compound & space group & functional & formation energy per atom [eV per atom] \\
\hline
delafossite LaCuO₂ & - & DFT (PBEsol) & -2.31 \\
TcAlGe & C2/c, no. 15 & r2SCAN meta-GGA & -0.38 \\